HfNbS4, sheet, on the lattice of HfNbSe4 by MS2 => work function 5.45 eV
NbTa$_2$Si$_6$ in C222 by r²SCAN+rVV10 => density of states within about 0.2 eV of the Fermi level 0.346 states/eV per atom
Al$_2$InN$_3$ in Immm, lattice fixed to that of Sc$_2$InN$_3$ by HSE03 => theoretical smallest direct gap 2.139 eV
TiNbAlC in P-3m1, +2.4% uniaxial strain along [1-100] by LDA => mean transverse strain -0.518 %
HgMnTe2 in P-4m2 by LDA => largest spin moment on one atom 3.915 μB
SnGeBi$_4$Se$_8$, isolated sheet, biaxial in-plane strain ε = +1% by r²SCAN => mean distance to the nearest neighbour 2.833 Å, height between the outermost atoms 10.82 Å, shortest distance from Sn to its first shell of neighbours 2.792 Å, longest distance from Sn to its first shell of neighbours 2.828 Å
MnPSe$_3$ in R$\bar{3}$, at p = 2 GPa by rev-vdW-DF2 => net moment 0.00 μB/atom
Pb$_3$ZrTi$_2$O$_9$ in Pmm2, -4.5% isotropic strain within the (010) plane by GGA-PBEsol => lattice constant a 3.785 Å, lattice constant b 12.18 Å, lattice constant c 4.079 Å, density 8.411 g/cm³, mean distance to the nearest neighbour 2.019 Å, shortest distance from Zr to its first shell of neighbours 1.926 Å